clean W(110), reaction C6H13F3NSi* → C3H4F3* + C3H9NSi* at a full inhibitor layer of (dimethylamino)dimethyl(3,3,3-trifluoropropyl)silane (bound by SiMe2(C2H4CF3)(NMe2) → SiC6H13NF3* + CH3*; 1.3 per nm²), in-plane cell area 1.48 nm² by transition-state theory on optB88-vdW//r²SCAN+rVV10 (remark: r2SCAN+rVV10 missed its lab check on layers' densities and losses; the products may lie far above their lowest places; with estimated vibrations) => log10 of the reverse rate constant in s⁻¹ at 250 °C 7.6
clean Ru(0001), reaction HfCl4 → HfCl4* (between the inhibitors) at a full inhibitor layer of (dimethylamino)dimethyl(octyl)silane (bound by SiMe2(nOct)(NMe2) → SiC12H28N* + ½ H2; 1.9 per nm²), less one molecule per cell,, surface cell area 1.57 nm², p = 10 Pa by transition-state theory on r²SCAN+rVV10 (remark: not checked against measurements; from a constrained structure, not a true saddle; the inhibitors move aside, over an unknown barrier; the reference layer relaxed to a lower form; the top may be a constrained point on the way into the layer; with estimated vibrations) => log10 of the reverse rate constant in s⁻¹ at 250 °C -9.8, log10 of the reactive uptake coefficient at 250 °C 0.0